DFT results

| formula | case | theory | remark | initial-state In 3d binding-energy shift caused by the defect (one atom 2.9 Å from the defect's centre) [eV] | initial-state O 1s binding-energy shift caused by the defect (one atom 3.2 Å from the defect's centre) [eV] | initial-state In 3d binding-energy shift caused by the defect (one atom 3.3 Å from the defect's centre) [eV] | initial-state Zn 2p binding-energy shift caused by the defect (one atom 3.3 Å from the defect's centre) [eV] | initial-state In 3d binding-energy shift caused by the defect (one atom 3.5 Å from the defect's centre) [eV] | initial-state O 1s binding-energy shift caused by the defect (one atom 3.5 Å from the defect's centre) [eV] |
|---|---|---|---|---|---|---|---|---|---|
| non-crystalline HfO2 layer over a non-crystalline InGaZnO4 underlayer | Hf on Ga's site with added H (charge +2; 2.3 Å into the amorphous InGaZnO4 from the interface; nearest its centre are O at 1.1 Å, H at 1.4 Å and Hf at 1.4 Å) in a stack | PBEsol on HSE06 geometries | atoms' shifts narrowly missed their lab check; one small model of the interface; includes a wider rearrangement of the stack | 0.37 | 0.23 | 0.41 | 0.58 | 0.51 | 0.39 |